First-principles data

[MS2] Mg₂RuH₆ [Fm3̄m, cubic]: conduction-band effective mass = 0.75 mₑ
[r²SCAN+rVV10] cubic PTO (remark: doubtful): conduction-band effective mass = 0.71 mₑ
[N12] C10H8As3O6V [C2]: conduction-band effective mass = 1.14 mₑ
[PBEsol] Ba2SrLu4O9 [R32]: conduction-band effective mass = 0.44 mₑ
[r²SCAN+D3(BJ)] C₅₀H₅₆F₄N₄S₂ [P1̄, triclinic] (remark: doubtful): conduction-band effective mass = 1.88 mₑ
[mBEEF] MgZnC₂N₄ [R3̄m, rhombohedral]: conduction-band effective mass = 0.83 mₑ
[r2SCAN] Mg2As2O7 [C2/m], on the lattice of Mg2Ta2O7: conduction-band effective mass = 0.38 mₑ
[TPSS] ordered GaP₀.₈₇₅Sb₀.₁₂₅ [I4̄2m, tetragonal], -1.6% equibiaxial strain in (001): conduction-band effective mass = 0.35 mₑ
[rev-vdW-DF2] magnesium metagermanate [Pbca, orthorhombic], -2.25% equibiaxial strain in (001): conduction-band effective mass = 0.38 mₑ
[LDA] Cu3ScAl2Se6 [C2]: conduction-band effective mass = 0.58 mₑ
[r2SCAN] Ca₂TiSe₄ [Cmmm, orthorhombic]: conduction-band effective mass = 0.58 mₑ
[r2SCAN] ScAl₃C₃ [P6₃/mmc, hexagonal] (remark: doubtful: the gap is so narrow that the bands may be inverted): conduction-band effective mass = 0.38 mₑ
[HSE06+D3] C₂H₆Cl₅SeTa [Cmc2₁, orthorhombic], +1% equibiaxial strain in (001) (remark: doubtful): conduction-band effective mass = 5.33 mₑ
[SCC-DFTB+LJ (tight binding)] C₁₆H₈S₃ [P2₁2₁2₁, orthorhombic] (remark: doubtful): conduction-band effective mass = 9.25 mₑ
[HSE06] Li₃AcAs₂ [P3̄m1, trigonal]: conduction-band effective mass = 0.31 mₑ
[r²SCAN+rVV10] Sb₂Se₂S [R3m, rhombohedral]: conduction-band effective mass = 0.22 mₑ